Computed values

N_O defect near the interface between amorphous Al2O3 and the amorphous InGaZnO4 beneath it (0.4 Å into the amorphous Al2O3 from interface 2, at a site bonded to 2 Al + 2 In) was studied in HSE06 hybrid DFT (remark: one site in one model; a metastable level; includes a wider rearrangement of the stack; not converged with the cell's size; this method missed its lab check; includes rebonding), where its Franck–Condon (vertical) transition level from charge +3 to +2, above E_v of a-InGaZnO4 equals 3.20 eV, its E_rel (q: +3 → +2, after the vertical transition) equals 1.66 eV, its Franck–Condon (vertical) transition level from charge +2 to +3, above E_v of a-InGaZnO4 equals 0.24 eV, its E_rel (q: +2 → +3, after the vertical transition) equals 1.31 eV and its offset ΔQ of the potential energy minima in the configuration coordinate diagram, +3/+2 equals 9.3 amu^½ Å.